First-principles data

full-Heusler NbNi2Ga by HSE12s → DOS within ~0.2 eV of EF 0.350 states/eV per atom, average vF 5.162 10⁵ m/s
La4Cd3Ga in R-3m, on the lattice of La4Zn3Ga by HSEsol+SOC → DOS within ~0.2 eV of EF 0.940 states/eV per atom
Pd4Ni in I4/mmm, tetragonal, +2% uniaxial strain along [110] by DFT (LDA) → DOS within ~0.2 eV of EF 1.827 states/eV per atom, degree of spin polarisation around EF -32.06 %, maximum site-projected spin moment 0.795 μ_B
LiZrBi in P4/nmm, tetragonal, on the lattice of ScZrBi by DFT (r2SCAN) → DOS within ~0.2 eV of EF 0.860 states/eV per atom
VPdNi2Ge2 in P4mm, tetragonal by MS-PBEl → DOS within ~0.2 eV of EF 0.785 states/eV per atom
Cd3Ag in Cmmm, orthorhombic by hybrid DFT (HSE06) → DOS within ~0.2 eV of EF 0.249 states/eV per atom, average vF 12.28 10⁵ m/s
Zr3VC4 in Cmmm, orthorhombic by DFT (r2SCAN) → DOS within ~0.2 eV of EF 0.330 states/eV per atom
Ta3Ru in P4/mmm, tetragonal by AM05 → DOS within ~0.2 eV of EF 0.434 states/eV per atom, average vF 5.590 10⁵ m/s